Crystal  Case  Functional  Transition-state Ru–C bond length for the bond being broken [angstrom]  Imaginary frequency of the transition state (magnitude, rigid slab) [cm-1]  net Bader charge of the adsorbate at the transition state [e]  ZPE correction to Ea,fwd [eV]
the reaction Ru(tmm)(CO)3* → Ru(tmm)(CO)2* + CO* on Al-terminated RuAl(100) precovered with 1.9 tmm per nm²  1.61 nm² cell, tmm: trimethylenemethane  rev-vdW-DF2  2.73  92  -2.75  -0.03